Simulation summary

SmCo2Ge2 (I4/mmm) by r2SCAN meta-GGA → Curie-Weiss temperature Θ$_{CW}$ (4f moments not included) -257 K
SmCrTeO$_{6}$ (P-31c) by r²SCAN+U → Curie-Weiss temperature Θ$_{CW}$ (4f moments not included) -29 K
Er$_{2}$CuGe$_{4}$O$_{12}$ (P-1) by r²SCAN+U → Curie-Weiss temperature Θ$_{CW}$ (4f moments not included) -0.65 K
Tb2Ru2O7 (Fd-3m) by r2SCAN meta-GGA → Curie-Weiss temperature Θ$_{CW}$ (4f moments not included) -461 K
Nd$_{5}$V$_{2}$O$_{12}$ (P-1) by r²SCAN+U → Curie-Weiss temperature Θ$_{CW}$ (4f moments not included) 462 K
Tb2CuGe4O12 (P-1) by r²SCAN+U → Curie-Weiss temperature Θ$_{CW}$ (4f moments not included) -0.85 K
TmMnO3 (P63cm) by r2SCAN meta-GGA → Curie-Weiss temperature Θ$_{CW}$ (4f moments not included) -274 K